First-principles data

DFT (PBE) gives LaTaO<sub>4</sub> (lanthanum tantalate) (space group P2/c, No. 13) (applied [001]–[010] shear of +4.5%) (remark: doubtful: the k-points may have missed a band edge, or a crossing of bands) a calculated VBM–CBM gap of 3.90 eV.
DFT (PBE) gives IrRuNi<sub>2</sub>Si<sub>4</sub> (iridium ruthenium nickel silicide) (space group Pm, No. 6) an electronic DOS in a window of about ±0.2 eV centered on the Fermi energy of 0.395 states/eV per atom.
PBE+D3(BJ) gives ZrCaO<sub>2</sub>I<sub>2</sub> (space group P4mm, No. 99) (at 2 GPa) a relative volume variation of -4.940 %.
DFT (PBE) gives HfZrTiN<sub>3</sub> (hafnium zirconium titanium nitride) (space group P-6m2, No. 187) an electronic DOS in a window of about ±0.4 eV centered on the Fermi energy of 0.304 states/eV per atom.
r2SCAN meta-GGA predicts that intermetallic AgPb<sub>2</sub>Sn<sub>2</sub> (space group Ccc2, No. 37) has an E<sub>form</sub> of 0.10 eV per atom.
DFT (PBEsol) gives Ge<sub>3</sub>Si (space group P-4m2, No. 115) (applied [100]–[001] shear of +1.5%) a mean nearest-neighbour (NN) spacing of 2.418 Å, a d<sub>min</sub>(Ge–first shell) of 2.407 Å and a maximum distance from Ge to its first-shell neighbors of 2.460 Å.
PBE+D3(BJ) gives AlB3N4 (space group Imm2) (at 1 GPa) a maximum distance from B to its first-shell neighbors of 1.570 Å and a relative volume variation of -2.935 %.
DFT (PBE) predicts that Zr<sub>2</sub>Ti<sub>3</sub>N<sub>5</sub> (zirconium titanium nitride) (space group R-3m, No. 166) (+1% biaxial strain parallel to (0001)) has an average volume per atom of 10.8 A^3/atom.
DFT (PBE) gives SnTeO4 (space group Cmmm) an E<sub>form</sub> of -1.20 eV per atom.
r2SCAN meta-GGA gives a 2D form of Ga<sub>5</sub>InTe<sub>5</sub>Se (both in-plane lattice constants changed by +1.5%) (remark: doubtful) an EA of 4.07 eV.
DFT (PBEsol) predicts that KNbO3 (space group Amm2) (started as Amm2) has a calculated VBM–CBM gap of 1.95 eV.
PET-MAD-S 1.6 (machine-learned potential) gives Al<sub>3</sub>GaNSb<sub>3</sub> (space group Cm, No. 8) (remark: without LO-TO splitting) a highest phonon wavenumber at q = 0 (without LO–TO splitting) of 643 cm-1.
MACE-MPA-0+D3(BJ) (machine-learned potential) gives ZnMgFeH<sub>6</sub> (zinc magnesium iron hydride) (space group F-43m, No. 216) a K<sub>0</sub> of 131 GPa.
MACE-MPA-0 (machine-learned potential) gives BaCu<sub>2</sub>GeO<sub>4</sub> (space group P-3m1, No. 164) (remark: without LO-TO splitting) a highest phonon wavenumber at q = 0 (without LO–TO splitting) of 712 cm-1.
Stillinger-Weber (force field) predicts that Hg<sub>6</sub>STe<sub>5</sub> (space group P-4m2, No. 115) (remark: without LO-TO splitting) has a highest phonon wavenumber at q = 0 (without LO–TO splitting) of 320 cm-1.
revTPSS predicts that Ta<sub>2</sub>TiIrO<sub>8</sub> (tantalum titanium iridium oxide) (space group Imm2, No. 44) has an electronic DOS in a window of about ±0.4 eV centered on the Fermi energy of 0.197 states/eV per atom.
DFT (PBE) gives intermetallic ZrCo<sub>4</sub>Al<sub>8</sub> (space group I4/mmm, No. 139) an E<sub>form</sub> of -0.51 eV per atom.
optB86b-vdW gives NbW3S7Se (space group P3m1) (-1% uniaxial strain along [1-100]) a calculated VBM–CBM gap of 0.00 eV.
PET-OMat-S (machine-learned potential) predicts that TaNb4N5 (space group R-3m) has an E<sub>form</sub> of -0.91 eV per atom.
HSE06 hybrid DFT predicts that SnGe<sub>3</sub>Se<sub>3</sub>Te (space group Pm, No. 6) (-1.5% biaxial strain parallel to (001)) has a calculated VBM–CBM gap of 0.62 eV.
DFT (PBE) gives B2 CoGa (space group Pm-3m) (-1.6% uniaxial strain along [111]) (remark: without LO-TO splitting) a highest phonon wavenumber at q = 0 (without LO–TO splitting) of 251 cm-1.
MACE-MPA-0 (machine-learned potential) gives Bi<sub>2</sub>ZnGeO<sub>6</sub> (space group R3, No. 146) an E<sub>form</sub> of -1.52 eV per atom.
DFT (PBE) predicts that HfGe<sub>2</sub>SiO<sub>8</sub> (space group P3, No. 143) (-1.2% biaxial strain parallel to (0001)) has a strain along the (0001) plane normal of 0.369 %.
GLLB-SC gives GeSiC<sub>2</sub> (space group P-6m2, No. 187) (P-6m2 chemical order, 0% hetero-pairs) a calculated VBM–CBM gap of 3.24 eV.